| formula | symmetry | system | method | remark | avg. NN distance rNN [Å] | separation of the film's two opposite outermost atomic planes [Å] | shortest interatomic contact [Å] |
|---|---|---|---|---|---|---|---|
| Cr5Fe3(010) surface | No. 65 | 9.9 Å film | r²SCAN | doubtful | 2.430 | 8.472 | 2.350 |
| La3AuZn2(110) surface | No. 123 | 10.5 Å film | r²SCAN | - | 3.108 | 8.077 | 3.056 |